Computed values

isotropic Eliashberg theory in PBEsol run on hexagonal CuBe3 (space group P63/mmc) finished: superconducting temperature by isotropic Eliashberg theory = 1.1 K
isotropic Eliashberg theory in PBEsol run on tetragonal Nb2Si (space group I4/mcm) finished: superconducting temperature by isotropic Eliashberg theory = 0.2 K
isotropic Eliashberg theory in PBEsol run on hexagonal Nb3GaB4 (space group P-6m2) finished: superconducting temperature by isotropic Eliashberg theory = 0.3 K
isotropic Eliashberg theory in PBEsol run on orthorhombic LaSn2 (space group Cmmm) finished: superconducting temperature by isotropic Eliashberg theory = 0.8 K
isotropic Eliashberg theory in PBEsol run on tetragonal RaSrHg (space group I4mm) finished: superconducting temperature by isotropic Eliashberg theory = 0.1 K
isotropic Eliashberg theory in PBEsol run on tetragonal MgPd2Cu (space group I4/mmm) finished: superconducting temperature by isotropic Eliashberg theory = 0.0 K
isotropic Eliashberg theory in PBEsol run on ZrCu2Hg (space group Fm-3m) finished: superconducting temperature by isotropic Eliashberg theory = 0.0 K
isotropic Eliashberg theory in PBEsol run on PdPt4Cd4 (space group I4/mmm) finished: superconducting temperature by isotropic Eliashberg theory = 0.0 K
isotropic Eliashberg theory in PBEsol run on MoAlSi (space group Fdd2) finished: superconducting temperature by isotropic Eliashberg theory = 0.0 K
isotropic Eliashberg theory in r2SCAN run on tetragonal Re2TcSi2 (space group I4/mmm) finished: superconducting temperature by isotropic Eliashberg theory = 0.2 K
isotropic Eliashberg theory in PBEsol run on rhombohedral Ra3Au (space group R-3c) finished: superconducting temperature by isotropic Eliashberg theory = 0.0 K
isotropic Eliashberg theory in PBEsol run on Ti2CO (space group R-3m) finished: superconducting temperature by isotropic Eliashberg theory = 0.8 K
isotropic Eliashberg theory in PBEsol run on orthorhombic Th2PtSi3 (space group Imm2) finished: superconducting temperature by isotropic Eliashberg theory = 0.0 K
isotropic Eliashberg theory in PBEsol run on orthorhombic Ti2Be2Ge (space group Cmmm) finished: superconducting temperature by isotropic Eliashberg theory = 0.0 K
isotropic Eliashberg theory in PBEsol run on rhombohedral scandium monoboride (space group R-3m) finished: superconducting temperature by isotropic Eliashberg theory = 0.0 K
isotropic Eliashberg theory in PBEsol run on tetragonal YCo2B2 (space group I4/mmm) finished: superconducting temperature by isotropic Eliashberg theory = 0.0 K